TiPbO3 (space group #38) | GGA-PBE (remark: doubtful) | lattice constant b 5.703 Å | lattice constant c 5.874 Å
ordered Ge0.25Si0.75O2 (space group #5), Ga(Si) center (site 2 of 2), 1/6 substitution | GGA-PBEsol | lattice constant b 7.181 Å | mean distance from the doped site to its 4 nearest neighbours 1.825 Å
TiCs2PS (space group #10), Se(P) center, 1/5 substitution | GGA-PBE | lattice constant b 11.78 Å | mean distance from the doped site to its 4 nearest neighbours 2.799 Å | change in volume per atom 2.215 %
HfZrO4 (space group Pc), F substituting for O (site 4 of 4), 12.5% F | GGA-PBE | lattice constant b 5.219 Å | lattice constant c 5.367 Å | mean distance from the doped site to its 3 nearest neighbours 2.239 Å | change in volume per atom 1.538 %